compound & functional & shortest bond from adsorbate W to surface W [Å] & shortest bond from adsorbate C to surface W [Å] & shortest bond from adsorbate H to surface W [Å] & longest C-H bond length within the adsorbate [Å] & W-C bond length within the adsorbate [Å] & C-C bond length within the adsorbate [Å] \\
\hline
W(C$_{2}$H$_{4}$) adsorbed on the W(110) surface & rev-vdW-DF2 & 2.46 & 2.25 & 2.10 & 1.15 & 2.35 & 1.51 \\